Hf3Sn2Zr (space group No. 115), biaxially strained by -1% in the (001) plane by DFT (r2SCAN) → strain normal to the (001) plane 0.788 %
AtH2Na3 (space group No. 139), biaxially strained by -1% in the (001) plane by DFT (r2SCAN) → strain normal to the (001) plane 0.329 %
PdPt3 (space group No. 139), biaxially strained by -1.5% in the (001) plane by DFT (r2SCAN) → strain normal to the (001) plane 2.195 %
Na2O4RbSb (space group No. 121), biaxially strained by +2% in the (001) plane by DFT (r2SCAN) → strain normal to the (001) plane -2.049 %
Cd2InKSe4 (space group No. 121), biaxially strained by +3% in the (001) plane by DFT (r2SCAN) → strain normal to the (001) plane -8.271 %
CuGeTi2 (space group No. 123), biaxially strained by -0.5% in the (001) plane by DFT (r2SCAN) → strain normal to the (001) plane 0.649 %
HP3-S2Si, biaxially strained by +0.8% in the (001) plane by DFT (r2SCAN) → strain normal to the (001) plane -0.856 %
AlAs2Ga2P (space group No. 119), biaxially strained by -0.8% in the (001) plane by DFT (r2SCAN) → strain normal to the (001) plane 0.710 %
Cd4Se5Sn (space group No. 82), biaxially strained by +2% in the (001) plane by DFT (r2SCAN) → strain normal to the (001) plane -3.162 %
stannite-type CuInMn2Se4 (space group No. 121), biaxially strained by -2.25% in the (001) plane by hybrid DFT (HSE06) → strain normal to the (001) plane 2.862 %
ZnGa2GeN4 (space group I-42m), +1.5% biaxial strain in the (001) plane by DFT (r2SCAN) → strain normal to the (001) plane -1.695 %
Ag2GeHgTe4 (space group No. 82), biaxially strained by +0.75% in the (001) plane by DFT (r2SCAN) → strain normal to the (001) plane -1.066 %
GeIn2Te (space group No. 122), biaxially strained by +0.8% in the (001) plane by DFT (r2SCAN) → strain normal to the (001) plane -0.848 %
Ca2LiPSe (space group No. 123), biaxially strained by -4.5% in the (001) plane by DFT (r2SCAN) → strain normal to the (001) plane 0.406 %
Li2O (space group No. 136), biaxially strained by +1% in the (001) plane by DFT (PBEsol) → strain normal to the (001) plane -0.395 %
CGe4Sn (space group No. 119), biaxially strained by +1.5% in the (001) plane by DFT (r2SCAN) → strain normal to the (001) plane -1.168 %
NbMoN (space group P4/nmm), -2% biaxial strain in the (001) plane by DFT (r2SCAN) → strain normal to the (001) plane 1.405 %
AlBeGaTe4 (space group No. 82), biaxially strained by -0.8% in the (001) plane by hybrid DFT (HSE06) → strain normal to the (001) plane 0.642 %
GeO4Sr2 (space group No. 139), biaxially strained by +0.5% in the (001) plane by DFT (r2SCAN) → strain normal to the (001) plane -0.332 %
KTaAs2 (space group I-42d), +0.8% biaxial strain in the (001) plane by hybrid DFT (HSE06) → strain normal to the (001) plane -1.293 %
chalcopyrite BeGeN2, biaxially strained by +1.6% in the (001) plane by DFT (r2SCAN) → strain normal to the (001) plane -1.272 %
Ag2BInS4 (space group No. 82), biaxially strained by +1% in the (001) plane by DFT (r2SCAN) → strain normal to the (001) plane -1.475 %
BMg3N3 (space group No. 123), biaxially strained by -1% in the (001) plane by DFT (r2SCAN) → strain normal to the (001) plane 0.381 %
Nb3Pd2 (space group I4/mmm), -3% biaxial strain in the (001) plane by DFT (r2SCAN) → strain normal to the (001) plane 2.262 %
BrNTh (space group No. 129), biaxially strained by -1% in the (001) plane by DFT (r2SCAN) → strain normal to the (001) plane 3.214 %
LaOsSi3 (space group I4mm), -3% biaxial strain in the (001) plane by DFT (r2SCAN) → strain normal to the (001) plane 2.114 %
Zr3AgZn2 (space group P4/mmm), -1.6% biaxial strain in the (001) plane by DFT (r2SCAN) → strain normal to the (001) plane 2.686 %
Mg2PbSb4Si (space group No. 82), biaxially strained by -1.6% in the (001) plane by DFT (r2SCAN) → strain normal to the (001) plane 1.917 %
RuNiAgAl2 (space group I4mm), +2.25% biaxial strain in the (001) plane by DFT (r2SCAN) → strain normal to the (001) plane -2.341 %
Ga3InP2Sb2 (space group No. 115), biaxially strained by -3% in the (001) plane by hybrid DFT (HSE06) → strain normal to the (001) plane 2.675 %
AlAs5Ga2In2 (space group No. 119), biaxially strained by +0.8% in the (001) plane by hybrid DFT (HSE06) → strain normal to the (001) plane -0.765 %
Co2Ge2Y (space group No. 139), biaxially strained by +1.5% in the (001) plane by DFT (r2SCAN) → strain normal to the (001) plane -1.367 %